Computed values

HSE06-D3(BJ)//r2SCAN+rVV10 run on OH-terminated α-cristobalite SiO2(101), 4.9 single SiOH/nm², reaction O-AlMe(OiPr)* + H → O-Al(OiPr)(CH2)* + H2 (hydrogen abstraction by a radical; following O-H* + AlMe2(OiPr) → O-AlMe(OiPr)* + CH4; the grafted Al is bonded to one O and one OH of the surface), 1.63 nm² slab cell (remark: not checked against measurements) finished: adsorption energy before reaction (negative if bound) = -0.03 eV, E_rxn (separated products vs. separated reactants) = -0.01 eV, energy of reaction from isolated reactants to adsorbed products, before any product desorbs = -0.12 eV, desorption energy of the volatile product = 0.11 eV
r2SCAN+rVV10//rev-vdW-DF2 run on CH3Br* dissociation to CH3* + Br* at the (110) surface of molybdenum (remark: not checked against measurements) finished: reaction energy at infinite separation of the adsorbed species = -2.67 eV
DFT (r2SCAN) run on a-InGaZnO4 obtained at a quenching rate of 270 K ps⁻¹, O atom (bonded to 1 In and 3 Ga; 3.76 Å from the defect) at an O vacancy holding one H (charge +1; as H on metal; the missing O was bonded to 1 In, 1 Ga and 1 Zn; nearest metals Ga at 2.0 Å, In at 2.1 Å, Zn at 2.7 Å, In at 3.1 Å and Ga at 3.4 Å) (remark: not checked against measurements; a learned potential made the glass; without the cell's charged background, about 0.2 eV higher per unit of positive charge; with the core hole its sign may differ) finished: initial-state O 1s core-level binding energy shift relative to the O average in the defect-free film = -0.18 eV, O 1s BE shift (initial state only, same atom, defective minus pristine) = 0.08 eV
HSE06 on r2SCAN geometries run on amorphous In-Ga-Zn-O (In:Ga:Zn = 1:3:6), interstitial H (charge 0; as H on metal; nearest metals Zn at 1.7 Å, Zn at 1.7 Å, Zn at 2.6 Å, Zn at 3.3 Å and Ga at 3.4 Å) (remark: not checked against measurements; a learned potential made the glass; the structure isn't a minimum in HSE06; this form is never the stable one in HSE06) finished: rms EPR linewidth ΔB_rms (whole pattern, In, Ga and H hyperfine structure) = 7.3 mT, rms width of the whole ESR spectrum from In, Ga and H hyperfine coupling with the dominant nucleus omitted = 2.8 mT, PR_spin (fraction of cell, ≈150 atoms) = 0.033
HSE06-D3(BJ)//r2SCAN+rVV10 run on non-crystalline Al2O3 with 7.2 surface OH groups per square nanometer, reaction O-H* + Mo(PhEt)2 → O-Mo(PhEt)(PhEt·H)* (Mo(PhEt)2 = bis(ethylbenzene)molybdenum) at a full inhibitor layer of aniline (bound by aniline + OH* → C6H6N* + H2O; 4.5 per nm²), lateral cell area: 1.11 nm² (remark: not checked against measurements; a structure isn't fully relaxed; a surface atom is drawn up, over an unknown barrier; from a constrained structure, not a true saddle; one patch of a glass that a learned potential made; the slab has a lower form) finished: ETS relative to the separated reactants = 9.04 eV, increase in TS energy caused by the inhibitor, relative to the uninhibited surface, each at its best site = 8.68 eV
RPBE on r2SCAN geometries run on Ru (P63/mmc, hexagonal), calcium on a ruthenium site at a coherent twin boundary (CTB) on (10-11) (remark: not checked against measurements) finished: segregation energy at the smaller site in the fault plane (negative = bound) = 0.208 eV, E_seg at the most stable site near the fault, negative for binding = -0.592 eV
DFT (r2SCAN) run on amorphous In-Ga-Zn oxide (In:Ga:Zn = 10:1:1), 6 Ga atoms, defect-free, quenched sample 4 (remark: such values missed their lab check; a learned potential made the glass) finished: mean absolute C_Q(⁷¹Ga) (all sites) = 12.7 MHz, average magnitude of C_Q(⁷¹Ga) for the 5 Ga atoms bonded to 4 O = 13.0 MHz
HSE06-D3//r2SCAN+rVV10 run on GaMe3 adsorbed on Si(110), with one H on each top Si atom, molecularly adsorbed at 0.80 per nm² (remark: not checked against measurements) finished: adsorption energy (negative if bound) = -0.51 eV
HSE06 ΔSCF on r2SCAN+rVV10 geometries run on surface-hydroxylated m-HfO2(-111) (2.3 OH_t and 2.3 OH_br per nm²), C atom (in C13H17HfO; bonded to 3 H and C; one of 2 alike) of the adsorbed product of the step O-H* + Hf(MeCp)2Me(OMe) → O-Hf(MeCp)2(OMe)* + CH4, adsorbed at an areal density of 0.76/nm² (remark: its lab check passed, but had no case like this; the product may have lower forms) finished: C 1s binding energy (referenced to the vacuum level of the adsorbate-free surface, calibrated to one measured line) = 290.30 eV
transition-state theory on r2SCAN+rVV10 run on non-crystalline Ta2O5 with 4.7 surface OH groups per square nanometer, reaction [C2H5O]* + Ru(EtCp)2 → EtCp* + [C2H5O]Ru(EtCp) (Ru(EtCp)2 = bis(ethylcyclopentadienyl)ruthenium) at a full inhibitor layer of ethanol (bound by EtOH + OH* → C2H5O* + H2O; 4.7 per nm²), less one molecule per cell,, in-plane cell area 1.27 nm², pressure of the gas 10 Pa (remark: not checked against measurements; no saddle was found; one patch of a glass that a learned potential made; the products lie above the transition state; the slab has a lower form; with estimated vibrations) finished: log₁₀ of the net reaction rate per surface site (s⁻¹) at 150 °C, side reactions ignored = -26.7, log₁₀ of the net reaction rate per surface site (s⁻¹) at 250 °C, side reactions ignored = -20.9, log₁₀ of the net reaction rate per surface site (s⁻¹) at 350 °C, side reactions ignored = -17.0
rev-vdW-DF2 run on β-Si3N4(0001) covered with NH2 (6.0 nm⁻²) and NH (6.0 nm⁻²), band of the Si-N stretch of NH2 bonded to Si (mixed with the motion of the slab's own bonds; rock of NH2 bonded to Si; one mode per cell) at the reacting site after the step N-MoF5* + N2H4 → N-MoF4(NHNH2)* + HF (earlier: MoF6 binds at N-H and loses F as HF; one surface proton had also moved), lateral cell size 1.5 nm² (remark: such values missed their lab check in r2SCAN+rVV10; the product may have lower forms) finished: harmonic vibrational frequency = 876 cm⁻¹
hybrid DFT (HSE06) run on β-Ga2O3 (C2/m, monoclinic), gallium-site silver (AgGa), 6-fold O-coordinated Ga site, mean distance 2.00 Å, total magnetic moment 1 μB for q = +1 and 2 μB for q = 0 (remark: the host also self-traps holes; such energies were too low in their lab check) finished: vertical PL energy, valence band hole captured by the defect at q = 0 = 0.15 eV, vertical valence-band-to-defect transition energy, initial charge +1 = 2.09 eV